Calculated properties

GaS [R-3m], sheet, 2 layers
functional: LDA
IP: 6.00 eV
experimental value: GaS (P63/mmc): ionisation energy = 6.5 eV

rhombohedral Bi2Se3 [R-3m, rhombohedral], 2D sheet, layer count 1
functional: HSE06@PBE
IP: 6.26 eV

In2SbBi, film with its surfaces parallel to the (11-20) planes, around 7 Å thick, {110} surface in the parent cubic setting
functional: PBE
IP: 4.37 eV

α-cristobalite SiO2 [P41212, tetragonal], (0 0 1) surface plane, 7.1 Å slab
functional: LDA
IP: 8.37 eV
experimental value: SiO2 (amorphous): ionisation energy = 9.4 eV

PbGa2GeTe2 [C2/m], sheet, 2 layers
functional: r²SCAN+D3(BJ)
IP: 4.48 eV

SnSSe [C2/m], sheet, 1 layer
functional: PBEsol+D3
IP: 6.28 eV

InAlO3 [R3c, rhombohedral], (11-20) surface plane, 10.3 Å slab
functional: HSE06@PBE
IP: 7.85 eV

Pt2SSe3 [Pm, monoclinic], 2D sheet, layer count 1
functional: rev-vdW-DF2
remark: doubtful
IP: 5.85 eV

BiGaO3 [R3c, rhombohedral], (11-20) surface plane, 8.3 Å slab
functional: PBEsol
IP: 6.47 eV

In5P3Bi2 [I-4m2, tetragonal], (1 0 0) surface plane, 8.8 Å slab
functional: PBEsol
IP: 4.32 eV

monoclinic InSe [C2/m], sheet, 1 layer
functional: HSE06@PBE
IP: 5.84 eV

MgF2, (100) film, about 9 Å thick
functional: PBEsol
IP: 9.47 eV